{"compound": "LaAu2", "space_group": "P6/mmm", "system": "(10-11) surface, 8.1 Å film", "method": "r2SCAN meta-GGA", "calculated band-gap energy [eV]": 0.00}
{"compound": "Co1 Tc1", "space_group": "#123", "method": "DFT (PBE)", "calculated band-gap energy [eV]": 0.00}
{"compound": "Al1 In1 S3", "space_group": "#8", "system": "2D form, 1 layer", "method": "PBE+D3", "calculated band-gap energy [eV]": 1.38}
{"compound": "β-beryllia(001) slab", "system": "8.1 Å film", "method": "HSEsol", "calculated band-gap energy [eV]": 7.01, "observed": "bulk BeO (bromellite, P63mc): band gap 10.2 eV"}
{"compound": "Se1 Te1 Zn2(11-20) slab", "space_group": "#156", "system": "6.3 Å film", "method": "r2SCAN+D3(BJ)", "calculated band-gap energy [eV]": 2.57, "observed": "bulk ZnSe0.5Te0.5 (alloy, F-43m): band gap 2.3 eV"}
{"compound": "Bi2 S1 Se2", "space_group": "#166", "system": "2D form, 2 layers", "method": "HSE06@PBE", "calculated band-gap energy [eV]": 0.88}
{"compound": "In2AlGaAs3Sb", "space_group": "Pm", "method": "B3PW91", "remark": "doubtful: the step to a band edge, which was taken from another method's bands, may not hold here", "calculated band-gap energy [eV]": 0.00}
{"compound": "Al1 Ga1 Sb2(11-20) slab", "space_group": "#160", "system": "6.6 Å film", "method": "DFT (PBE)", "remark": "doubtful: the gap is so narrow that the bands may be crossed or inverted", "calculated band-gap energy [eV]": 0.09}